| compound | space group | case | functional | total magnetic moment per atom [μ_B/atom] | observed |
|---|---|---|---|---|---|
| TaWCo6 | P-6m2 | spins ferromagnetic | MS2 | 0.4 | - |
| full-Heusler Co2MnSi | - | - | r2SCAN | 1.3 | saturation moment per atom 1.27 μB (ground state) |